## Al$_6$As$_5$N (space group P31m)
SG4 results
formation energy: -0.44 eV/atom

## intermetallic V$_2$Mn$_3$Al (space group P4/mmm), (1 0 1) face, film thickness 8.2 Å
SOGGA results
remark: doubtful
net magnetic moment: 0.65 μB/atom

## intermetallic Sc$_2$RhGa$_8$ (space group Cmmm), neutral v$_\text{Ga}$ (site 3 of 3), simulation box of 33 atoms
r²SCAN-L results
density of states within about 0.4 eV of the Fermi level: 0.356 states/eV per atom

## intermetallic MgAg$_4$Al$_2$ (space group R$\bar{3}$m), (0001) face, film thickness 6.9 Å
r2SCAN meta-GGA results
density of states within about 0.2 eV of the Fermi level: 0.273 states/eV per atom